PBEsol run on NbAg7 in Fm-3m finished: Poisson's ratio from the Hill-averaged bulk and shear moduli = 0.368, longitudinal sound speed in the polycrystalline material = 4.109 km/s, aggregate shear-wave velocity VS = 1.877 km/s, Debye temperature from elastic wave velocities = 245.4 K
PBEsol run on Rb2MnF4 in I4/mmm (remark: doubtful: two programs disagree under PBEsol) finished: Poisson's ratio from the Hill-averaged bulk and shear moduli = 0.309, aggregate shear-wave velocity VS = 2.186 km/s, Debye temperature from elastic wave velocities = 279.5 K
LDA run on Mn2Ga2Se5 in P-3m1 (remark: not the ground state) finished: Poisson's ratio from the Hill-averaged bulk and shear moduli = 0.291
r²SCAN run on Lu3SnC in Pm-3m finished: Poisson's ratio from the Hill-averaged bulk and shear moduli = 0.191, longitudinal sound speed in the polycrystalline material = 4.404 km/s, aggregate shear-wave velocity VS = 2.722 km/s, Debye temperature from elastic wave velocities = 322.5 K
HSE06 run on rock-salt lanthanum nitride finished: Poisson's ratio from the Hill-averaged bulk and shear moduli = 0.261, longitudinal sound speed in the polycrystalline material = 5.884 km/s, aggregate shear-wave velocity VS = 3.346 km/s, Debye temperature from elastic wave velocities = 418.9 K [lab value: Debye temperature = 300 K (calorimetric)]
HSE12 run on ZrCu4Mg in F-43m finished: Poisson's ratio from the Hill-averaged bulk and shear moduli = 0.292, longitudinal sound speed in the polycrystalline material = 5.123 km/s, aggregate shear-wave velocity VS = 2.776 km/s, Debye temperature from elastic wave velocities = 376.3 K
PBEsol run on CsAsCl6 in F-43m finished: Poisson's ratio from the Hill-averaged bulk and shear moduli = 0.331, longitudinal sound speed in the polycrystalline material = 1.759 km/s, aggregate shear-wave velocity VS = 0.884 km/s, Debye temperature from elastic wave velocities = 91.71 K
r²SCAN run on NiV2S4 in C2/m, keeping the NiAl2S4 lattice (remark: doubtful) finished: Poisson's ratio from the Hill-averaged bulk and shear moduli = 0.225, longitudinal sound speed in the polycrystalline material = 5.931 km/s, aggregate shear-wave velocity VS = 3.535 km/s, Debye temperature from elastic wave velocities = 456.5 K
PBEsol run on HfCu4Zn in F-43m finished: Poisson's ratio from the Hill-averaged bulk and shear moduli = 0.299, longitudinal sound speed in the polycrystalline material = 4.904 km/s, aggregate shear-wave velocity VS = 2.626 km/s, Debye temperature from elastic wave velocities = 369.3 K
LDA run on Ba2CaSeO6 in Fm-3m finished: Poisson's ratio from the Hill-averaged bulk and shear moduli = 0.236, longitudinal sound speed in the polycrystalline material = 6.369 km/s, aggregate shear-wave velocity VS = 3.744 km/s, Debye temperature from elastic wave velocities = 519.6 K
r²SCAN run on Rb2SeI6 in Fm-3m finished: Poisson's ratio from the Hill-averaged bulk and shear moduli = 0.290, longitudinal sound speed in the polycrystalline material = 2.131 km/s, aggregate shear-wave velocity VS = 1.158 km/s, Debye temperature from elastic wave velocities = 110.4 K
PBEsol run on K2CdZnF6 in Fm-3m finished: Poisson's ratio from the Hill-averaged bulk and shear moduli = 0.336, longitudinal sound speed in the polycrystalline material = 5.096 km/s, aggregate shear-wave velocity VS = 2.531 km/s, Debye temperature from elastic wave velocities = 343.4 K
PBEsol run on Pt7Pb in Fm-3m, keeping the Pt7Ge lattice finished: Poisson's ratio from the Hill-averaged bulk and shear moduli = 0.398, longitudinal sound speed in the polycrystalline material = 4.381 km/s, aggregate shear-wave velocity VS = 1.803 km/s, Debye temperature from elastic wave velocities = 246.1 K
PBEsol run on KB6 (potassium hexaboride) in Pm-3m finished: Poisson's ratio from the Hill-averaged bulk and shear moduli = 0.198, longitudinal sound speed in the polycrystalline material = 10.88 km/s, aggregate shear-wave velocity VS = 6.679 km/s, Debye temperature from elastic wave velocities = 999.5 K
rVV10 run on LiTiRhPb in F-43m finished: Poisson's ratio from the Hill-averaged bulk and shear moduli = 0.349, longitudinal sound speed in the polycrystalline material = 4.209 km/s, aggregate shear-wave velocity VS = 2.029 km/s, Debye temperature from elastic wave velocities = 265.6 K
SG4 run on cubic KOsO3 finished: Poisson's ratio from the Hill-averaged bulk and shear moduli = 0.281, longitudinal sound speed in the polycrystalline material = 6.799 km/s, aggregate shear-wave velocity VS = 3.754 km/s, Debye temperature from elastic wave velocities = 547.8 K